Computed values

Si3Ge3N8 (Cc), +1.8% shear strain between [001] and [010] by r2SCAN+rVV10 => energy relative to the unstrained structure 1.337 meV/atom, shear stress 2.095 GPa